La5GaSe8 in I-4 by DFT (r2SCAN) → NLO coefficient d<sub>powder</sub> 9.02 pm/V, maximum SHG coefficient d for parallel pump and harmonic polarizations 12.3 pm/V, Miller δ 0.017 pm/V
defect chalcopyrite Al<sub>2</sub>HgTe<sub>4</sub> by DFT (r2SCAN) → NLO coefficient d<sub>powder</sub> 64.2 pm/V, maximum SHG coefficient d for parallel pump and harmonic polarizations 87.7 pm/V, Miller δ 0.166 pm/V